Within RPBE, Si diffusion along the Σ19 (116)[1-10] symmetric tilt grain boundary in bcc W (remark: the same calculation in r2SCAN missed its lab check) is found to have a sum of migration energy along [1-10] and any defect formation energy of 1.48 eV and a sum of migration energy along [33-1] and any defect formation energy of 4.22 eV.